SevenNet-0 (machine-learned potential) gives Na6O2BrI in P4/mmm a cell volume per atom of 20.3 Å3/atom. DFT (PBE) predicts that Pt₄GeSi₃ in R3m, no. 160 has an average DOS within approximately ±0.2 eV of the Fermi level of 0.241 states/eV per atom. PBEsol+D3 gives CuGaBS4 in I-4 (remark: doubtful: it includes the strain energy of another functional's geometry) a ΔH_f of -0.52 eV per atom. PET-OMAD-S (machine-learned potential) predicts that SnPb₂S₃ in I4/mmm, no. 139 (-1.5% uniaxial deformation along [001]) has a cell volume per atom of 24.7 Å3/atom. r2SCAN meta-GGA predicts that ScFeGe in P6̄2m, no. 189 has a magnetization M of 0.90 μ_B/atom. MACE-MPA-0 (machine-learned potential) gives VMnZn₆ in P4/mmm, no. 123 a bulk modulus K of 104 GPa. rev-vdW-DF2 predicts that Ag₂ClI in Amm2, no. 38 has a cell volume per atom of 24.1 Å3/atom. r2SCAN+rVV10 gives VPtS₂Se₂ in C2/m, no. 12 an average DOS within approximately ±0.2 eV of the Fermi level of 0.365 states/eV per atom, a spin polarization P close to the Fermi level of 58.63 % and a largest single-site spin moment (m_max) of 1.441 Bohr magnetons.